Simulation summary

We ran r2SCAN on r2SCAN+rVV10 geometries on a surface Y atom (bonded to 5 O, and to O of the adsorbate; 1.5 Å below the adsorbate-free surface's top heavy atom; one of 2 alike) beside reacted acetic acid (split into C2H3O2 (on Y) and H (on O)) on hydroxylated cubic bixbyite Y₂O₃(111) (3.1 bridging OH/nm²) (surface coverage 0.52 nm⁻²) (remark: other products may be lower) and found that its Bader charge of Y (ground state) is 2.23 e and its Bader charge of Y (with the core hole, counting its charge) is 2.55 e.